RuXeF7 (P21/c): calculated and measured properties

### Density
| source | value | notes |
|---|---|---|
| measured | 3.78 g/cm³ | monoclinic |
| r²SCAN+rVV10 | 4.12 g/cm³ | calculated |